r2SCAN predicts that the (010) surface of Pd3CuGa2 (space group Ibam) (6.6 Å film) has a surface formation energy of 1.15 J/m^2. PET-MAD-S 1.6 (machine-learned potential) predicts that a (10-10)-oriented surface of Hf3Zr3GaBi2 (space group No. 189) (6.6 Å film) has a surface formation energy of 1.44 J/m^2. HSE06 gives a (11-20)-oriented surface of Sr2PtAl (space group No. 160) (10.8 Å film) (remark: doubtful: it includes the strain energy of another functional's geometry) a surface formation energy of 0.64 J/m^2. r2SCAN predicts that a (110)-oriented surface of Ru2PtGa3 (space group No. 123) (8.6 Å film) has a surface formation energy of 1.54 J/m^2. HSE06 predicts that a (11-20)-oriented surface of Ru5Rh (space group No. 187) (8.1 Å film) (remark: doubtful: it includes the strain energy of another functional's geometry) has a surface formation energy of 3.63 J/m^2. HSE06 predicts that a (11-20)-oriented surface of Hf2TiVN4 (space group No. 166) (7.7 Å film) (remark: doubtful: it includes the strain energy of another functional's geometry) has a surface formation energy of 2.44 J/m^2. r2SCAN predicts that a (100)-oriented surface of LuCuO3 (space group No. 62) (12.2 Å film) has a surface formation energy of 1.21 J/m^2. HSE06 gives a (10-10)-oriented surface of Y3Pt2AgIn3 (space group No. 189) (6.7 Å film) (remark: doubtful: it includes the strain energy of another functional's geometry) a surface formation energy of 1.41 J/m^2. PET-MAD-S 1.6 (machine-learned potential) predicts that the (100) surface of TiBi2 (space group Fddd) (4.3 Å film) has a surface formation energy of 0.77 J/m^2. PET-OMat-S+D3(BJ) (machine-learned potential) predicts that the (100) surface of MgHgZnS3 (space group Imm2) (7.9 Å film) has a surface formation energy of 0.56 J/m^2. PBEsol predicts that the (100) surface of Fe6Ga2Al (space group C2/m) (3.9 Å film) (remark: doubtful: the cells may differ in a second way, such as a distortion that only some of them made, so their differences needn't come from the stated change) has a surface formation energy of 2.13 J/m^2. PBEsol gives a (100)-oriented surface of CaLa2As2 (space group No. 127) (8.0 Å film) a surface formation energy of 1.32 J/m^2.